Computed values

DFT-r2SCAN predicts that a (110) slab of monoclinic BaBi2F8 (barium bismuth fluoride) in No. 12 (terminated by F over BiF) has an outer atoms move out from slab middle (F) of -0.20 Å.
DFT-r2SCAN gives a (001) slab of orthorhombic BaCaV2O7 (barium calcium vanadium oxide) in No. 62 (terminated by O over O and O) an outer atoms move out from slab middle (O) of 0.02 Å.